First-principles data

According to DFT-HSE06, orthorhombic NiTeO3 (space group Pnma) has an E_form of -1.14 eV/atom.
According to DFT-r2SCAN, monoclinic Ca2CoRu3B4 (space group C2) has an E_form of -0.38 eV/atom.
According to DFT-r2SCAN, ScIn3N4 (space group Cm) has an E_form of -0.54 eV/atom.
According to DFT-r2SCAN, orthorhombic La3Ge5 (space group Fdd2) has an E_form of -0.86 eV/atom.